* TiN(001)/amorphous HfO2/TiN(001) with an excess of 5.2 O atoms nm⁻², N atom (bonded to 5 Ti at 2.06 to 2.15 Å; 3.1 Å from the defect's centre; in the electrode's outer plane) at F on O's site (1.9 Å into the amorphous HfO2 from the electrode's outer plane) in a stack: r²SCAN ΔSCF (remark: atoms' shifts narrowly missed their lab check; one small model of the interface; the stack has a lower, rebuilt form) N 1s core-level shift relative to the same atom in the defect-free structure 0.12 eV